Computed values

trigonal SnTaSTe3 (P3m1, no. 156) was studied in r2SCAN+D3(BJ), where its calculated band gap equals 0.00 eV.
Within SOGGA, Mn3Fe3Co2Ni2 (P4mm) (remark: doubtful) is found to have a calculated band gap of 0.00 eV.
triclinic ordered Mg0.1Zn0.3Cd0.6S0.2Te0.8 (P1, no. 1) was studied in DFT-HSE06, where its calculated band gap equals 1.56 eV.
Within DFT-r2SCAN, monoclinic ordered HgS0.4Se0.2Te0.4 (C2/m, no. 12) (on the lattice of Sn5S2SeTe2) is found to have a calculated band gap of 0.00 eV.
orthorhombic Sc4Sb3Se (Cmmm, no. 65) (+1% biaxial strain in the (001) plane) was studied in DFT-HSE06, where its calculated band gap equals 0.00 eV.
Within DFT-HSE06, orthorhombic cobalt zinc boride (Co3Zn2B2) (Cmmm, no. 65) (remark: doubtful: the cell isn't fully relaxed) is found to have a calculated band gap of 0.00 eV.
Within DFT-HSE06, triclinic Cu2HgSiSeTe3 (P1, no. 1) is found to have a calculated band gap of 1.09 eV.
monoclinic Cu4LiAl intermetallic (C2/m, no. 12) was studied in DFT-HSE06, where its calculated band gap equals 0.00 eV.
Within HSE06@PBE, monoclinic ordered Sn0.25Si0.75O2 (C2, no. 5) (+4.5% biaxial strain in the (001) plane, other dimensions held) (remark: doubtful: the cells may differ in a second way, such as a distortion that only some of them made, so their differences needn't come from the stated change) is found to have a calculated band gap of 5.49 eV.
monoclinic Ta4Pd3Au intermetallic (Pm, no. 6) was studied in r2SCAN+SOC, where its calculated band gap equals 0.00 eV.
Within DFT-HSE06, triclinic lanthanum iron cobalt carbide (La6FeCoC8) (P-1, no. 2) is found to have a calculated band gap of 0.00 eV.
clinocervantite (SbO2) was studied in AM05, where its calculated band gap equals 2.24 eV. Experiment gives SbO2 (phase not stated) an optical gap of 2.95 eV (UV spectroscopy).
Within GW (G0W0 from PBE), fluorite-type PtSn2 (+1.5% biaxial strain in the (111) plane) is found to have a calculated band gap of 0.00 eV.
Within PBEsol+DMFT, Fe6Co2PtNi (P4mm) is found to have a calculated band gap of 0.00 eV.
Within DFT-HSE06, tetragonal Tl2VSCl5 (I4mm, no. 107) (+3% biaxial strain in the (001) plane, other dimensions held) is found to have a calculated band gap of 2.07 eV.
orthorhombic Li2ZnGeS4 (Aem2, no. 39) was studied in GW (G0W0 from HSE06), where its calculated band gap equals 4.83 eV. When Li2ZnGeS4 (β, monoclinic, Pc) is measured, the band gap is 3.49 eV.